Calculated properties

Compound, Space group, Functional, Calculated onset above band gap [eV], Onset of direct absorption at 10 per μm [eV], Direct absorption at 589 nm [per μm], Efficiency of an ideal solar cell 0.5 μm thick by direct absorption [%]
CaMn4O8, P-1, r2SCAN+U shifted to the HSE06 gap, 0.50, 4.22, 0.00, 6.9
Sr2ZnO3, "Immm, #71", r2SCAN shifted to the HSE06 gap, 1.14, 4.19, 0.00, 4.0
LiCl2, "P-1, #2", r2SCAN+rVV10 shifted to the HSE06 gap, 0.00, 4.23, 0.00, 0.0
LaSbTe, Pnma, r2SCAN+rVV10 shifted to the HSE06 gap, 0.44, 1.28, 28, 8.5
KLiSnAs2, "C2/m, #12", r2SCAN+rVV10 shifted to the HSE06 gap, 0.08, 2.37, 6.5, 17.7
Rb3PuCl7, "Cm, #8", r2SCAN+rVV10 shifted to the HSE06 gap, 0.23, 4.41, 0.55, 17.3
Sc2GeTe4, "C2/m, #12", r2SCAN+rVV10 shifted to the HSE06 gap, 0.47, 1.84, 42, 17.3
KTlGeS3, "C2/m, #12", r2SCAN+rVV10 shifted to the HSE06 gap, 0.55, 3.24, 0.00, 4.0